Q: What does r2SCAN+D3(BJ) give for a sheet of HfZrS4 (space group C2/m) (2 layers)?
A: The electron affinity is 5.24 eV.